Simulation summary

initially clean Si(100)-p(2×2) buckled-dimer surface with Cl at a coverage of 10.2 × 10¹⁴ cm⁻², one impact of a neutral 25 eV Xe atom, incident along the normal, on a line that passes 1.55 Å from Cl 0.7 Å below the top and 1.81 Å from Cl 1.9 Å below the top, slab at 0 K, at the moment of the greatest force on the projectile | r2SCAN+rVV10 on r2SCAN geometries (remark: not checked against measurements; one trajectory, not a mean) | potential energy (relative to the slab at rest and the projectile far away) 4.24 eV
β-Si₃N₄(0001) (clean, reconstructed surface), one impact of a neutral 35 eV Ar atom, incident along the normal, aimed at a point 0.1 Å from the middle of the widest gap between the top atoms, on a line that passes 0.24 Å from N 1.7 Å below the top and 1.54 Å from Si 1.9 Å below the top, slab at 0 K, at the moment of the greatest force on the projectile | r2SCAN (remark: not checked against measurements; one trajectory, not a mean) | potential energy (relative to the slab at rest and the projectile far away) 12.70 eV
α-quartz SiO2(0001) with 9.7 geminal silanols per nm², after 9.7 exchanges per nm² of OH for Cl, one impact of a neutral 50 eV Ar atom, incident along the normal, aimed at a point 0.1 Å from the highest Si atom, on a line that passes 1.31 Å from Cl 1.5 Å above the top and 0.10 Å from Si at the top, slab at 0 K, at the moment of the greatest force on the projectile | r2SCAN (remark: not checked against measurements; one trajectory, not a mean) | potential energy (relative to the slab at rest and the projectile far away) 17.82 eV